Calculated properties

Compound, Space group, Case, Theory, Result
Al2O6SrZr, R32, -, SevenNet-l3i5 (machine-learned potential), formation enthalpy -2.97 eV per atom
Ge9Si5, R3m, (0001)-plane biaxial strain: -0.8%, PBE, E_strained − E_unstrained 1.602 meV per atom; mean in-plane stress (negative in compression) -1.446 GPa
InLiO, P4/mmm, -, PBEsol, atomic volume 13.4 Å³/atom
GaN2Y, P3m1, -, PBEsol, wavenumber of the lowest-lying optical phonon at the Brillouin zone centre (negative if imaginary) 119.0 1/cm
CsF6RbSn, P3m1, (10-10)-plane biaxial strain: +1%, LDA, computed band-gap energy 5.13 eV
ordered Ga0.5Al0.5P, Cm, -1.2% uniaxial strain parallel to [010], PBEsol+D3, atomic volume 20.2 Å³/atom
IrRuSi4, R-3m, -, PBEsol, average DOS within approximately ±0.2 eV of the Fermi level 0.402 states/eV per atom
CMg2, Fm-3m, -2.4% uniaxial strain parallel to [001], r2SCAN+D4, hole effective mass (harmonic mean over directions) 0.439 m0; E_strained − E_unstrained 7.555 meV per atom; uniaxial normal stress (compression negative) -7.760 GPa